[HSE06 with spin-orbit coupling] Tl4As2S5 (Cm): CB-edge spin splitting Δ_c from HSE06 = 242 meV, E_g (HSE06+SOC) = 1.31 eV, HSE06 spin-splitting energy ΔE at the VBM = 24 meV, E_g^dir − E_g (HSE06+SOC) = 0.35 eV, valley splitting at the valence band maximum (HSE06) = 0.000 meV
[AMSET without the carriers' screening of phonons (r2SCAN's bands fitted to HSE06's, with spin-orbit coupling)] Cu2ZrSe3 (C2/m): fraction of electron scattering due to polar phonons in the pure crystal at 600 K = 96 %, AMSET n-type PF_best/PF_worst at 600 K and the optimal doping for the best axis = 25.8, (S²σ)_max along the best-performing axis (n-type, T = 600 K, AMSET) = 32.4 μW/(cm K²), σ (AMSET, n_e = 10¹⁹ cm⁻³, T = 600 K) = 32 S/cm, AMSET carrier mobility at an n-type doping level of 10¹⁹ cm⁻³ and T = 600 K = 20 cm²/(V s)
[r2SCAN] Pd3Se4 (Fd-3m): atomic volume = 20.9 Å³ per atom
[r2SCAN+rVV10] Ba8P5Br (I-4), temperature: 600: c-axis phonon thermal conductivity κ_ph at T = 600 K (Boltzmann transport equation, r²SCAN meta-GGA) = 0.71 W/mK
[r2SCAN+rVV10] 1T-SnSe2 (P-3m1): largest principal value of the r2SCAN BTE lattice thermal conductivity tensor at 300 K = 9.73 W/mK
[r2SCAN] Y6TeO12 (R-3): largest principal value of the r2SCAN BTE lattice thermal conductivity tensor at 300 K = 7.58 W/mK
[r2SCAN] La5Ge3 (P63/mcm) (remark: the magnetic order is undecided): maximum local magnetic moment = 0.15 μ_B, μ_0M_s = 0.07 T, absolute DOS spin polarization at E_F = 27 %
[r2SCAN] K2LiGaF6 (Fm-3m), temperature: 300: largest principal value of the r2SCAN BTE lattice thermal conductivity tensor at 300 K = 2.35 W/mK, isotope-pure κ_ph at T = 300 K, averaged over directions (BTE, r2SCAN) = 2.36 W/mK, four-phonon scattering fraction for heat-carrying modes at 300 K from the Boltzmann transport equation with r2SCAN = 18.7 %, mean free path above which phonons carry half of the heat at 300 K (Boltzmann transport, r²SCAN) = 8.3 nm, κ_ph,a (300 K, r2SCAN BTE) = 2.35 W/mK, b-axis lattice thermal conductivity at 300 K from the Boltzmann transport equation with r2SCAN = 2.35 W/mK
[r2SCAN, from the optical spectrum] Sc2SbTe (R-3m): intraband plasma frequency = 4.05 eV
[an optimally tuned hybrid (PBE-based)] BeGeAs2 (I-42d): SR exact-exchange weight from optimal tuning = 25.4 %, WF spread Ω for the orbital used to tune the hybrid = 2.98 Å²
[Eliashberg theory (on r2SCAN's linear response, with PBEsol's spin-orbit correction)] Hf5B6 (Cmmm): γ (r2SCAN, with SOC correction if any) = 9.47 mJ/(mol K²), r2SCAN superconducting critical temperature from the anisotropic Eliashberg equations with any spin–orbit coupling (SOC) correction applied = 0.0 K, λ = 0.29, isotropic Migdal–Eliashberg critical temperature = 0.0 K, r2SCAN λ⟨ω²⟩ with spin-orbit correction where applied = 480 meV², Allen-Dynes logarithmic average frequency ω_ln (r2SCAN, any SOC correction included) = 27.4 meV
[r2SCAN+rVV10] AgInSeS (Cc): density ρ = 5.38 g/cm³, E_hull (compound itself excluded from the hull) = 5 meV atom⁻¹, crystal binding energy relative to isolated atoms = 3.42 eV per atom
[r2SCAN+rVV10] Mg3CdTe4 (P-43m): shear modulus G = 13 GPa, Young modulus = 36 GPa
[r2SCAN] theta-Ni2Si (P63/mmc), (10-12) surface, no spin: work function Φ = 4.97 eV [expt.: Ni2Si (Pnma): work function = 4.79 eV (polycrystal)]
[r2SCAN] YCo3Ni2 (P6/mmm): bulk modulus B_0 = 137 GPa
[AMSET without the carriers' screening of phonons (r2SCAN's bands fitted to HSE06's, with spin-orbit coupling)] Ag2In2TeS3 (C2): electron mobility at 600 K (AMSET) = 146 cm²/(V s), peak n-type thermoelectric power factor S²σ at 600 K from AMSET = 4.8 μW/(cm K²), thermoelectric power from AMSET for 10¹⁹ electrons/cm³ at 600 K = -164 μV/K, maximum n-type thermoelectric figure of merit at 600 K for an assumed κ_L = 0.24, AMSET-calculated n-type mobility at 600 K along the axis with the second-highest mobility = 150 cm²/(V s), Fröhlich scattering rate for electrons in the pristine material at 600 K = 66.7 per ps
[r2SCAN] Hf3GaC2 (P63/mmc): signed spin polarisation of the current (majority +, minority −) = 0.00 %, lowest Drude plasma frequency in any crystal direction = 1.89 eV, highest Drude plasma frequency along any direction = 4.59 eV, resistivity × mean free path (ρλ) = 21.8 10⁻¹⁶ Ω m², (ρλ)_min (best transport axis) = 15.9 10⁻¹⁶ Ω m², resistivity times electron mean free path along the axis where the product is largest = 83.5 10⁻¹⁶ Ω m²
[r2SCAN] Ni7B3 (P63mc): atomic volume = 8.9 Å³ per atom
[r2SCAN] CaGdPd2As2 (Pmn21) (remark: the magnetic order is undecided): net magnetization = 0.00 μB per atom
[r2SCAN] Nb3Ni (Pm-3n): shear modulus G = 85 GPa, Young modulus = 221 GPa
[r2SCAN+U] Fe-langasite Ba3Fe3SbSi2O14: density ρ = 4.88 g/cm³, E_hull (compound itself excluded from the hull) = -16 meV atom⁻¹
[r2SCAN] Sc3Cu2Ga (P-3m1), (11-20) surface: work function Φ = 3.81 eV
[Meep, on r2SCAN with the gap of HSE06] zircon-type GdVO4: extinction ratio of the wire-grid polariser at a wavelength of 248 nm = 3.5 dB, wire-grid polarizer transmittance at 248 nm = 89 %
[AMSET (on r2SCAN's bands)] K3Ag(SCN)4 (P21/c): electron mobility in the photodiode = 2.6 cm²/(V s), hole mobility in the photodiode = 0.1 cm²/(V s)